Calculations on the Hf2Si/Ge (100) contact with r²SCAN yield an interface energy of 0.824 J/m².
Calculations on monolayer PdS2 on Sn(100) with r²SCAN+rVV10 yield a unrelaxed work of separation of 0.454 J/m², a spacing of 2.92 Å, a work function of the contact of 4.17 eV and a change of vacuum level on adding the sheet of 0.302 eV.
Calculations on W3Mo deposited on amorphous ZrO2 with r²SCAN (remark: a learned potential made the glass; this method failed a lab check: effective work function on HfO₂) yield an effective work function of 4.04 eV.
Calculations on R-3m RbLuS2(0001) on F-43m GaP(111)A, fit 2 with r²SCAN+rVV10 with HSE06 band edges yield a valence offset (film less substrate) of 1.34 eV and a conduction offset (film less substrate) of 2.36 eV.